DFT results

HSE12s run on Sn3Ge2C (I-4m2), +1% uniaxial strain along [001] finished: electronic density of states near the Fermi level (within about 0.2 eV) = 0.060 states/eV per atom, strain energy = 0.698 meV per atom, uniaxial normal stress (compression negative) = 0.894 GPa
LDA run on cubic Si3Sn (Pm-3m, #221) (remark: doubtful) finished: electronic density of states near the Fermi level (within about 0.2 eV) = 0.385 states/eV per atom
HSE06 run on TaAgPtPd (I-4m2), on the lattice of TaRhPtPd finished: electronic density of states near the Fermi level (within about 0.2 eV) = 0.756 states/eV per atom, average electron speed at the Fermi level = 2.633 10⁵ m/s
SCAN+rVV10 run on orthorhombic CrAu5 (Cmmm, #65), with the lattice vectors of WAu5 finished: electronic density of states near the Fermi level (within about 0.2 eV) = 0.331 states/eV per atom, spin polarization near the Fermi level = 4.95 %, highest spin moment of any atom = 3.871 Bohr magnetons